- Mo2 Nb1 W5 [#139]: rMS-RPBEl V/N 16 Å3/atom
- beta-MoNi4: r²SCAN+rVV10 electronic DOS in a window of about ±0.2 eV centered on the Fermi energy 0.973 states/eV per atom